Simulation summary

| compound | space group | system | functional | total magnetic moment per atom [μB per atom] |
|---|---|---|---|---|
| Zr3MnO | Pm-3m, No. 221 | [110] axis strained by -3%, remaining dimensions unchanged | r²SCAN+rVV10 | 0.55 |
| ErPtSb | F-43m | - | HSE06 | 1.00 |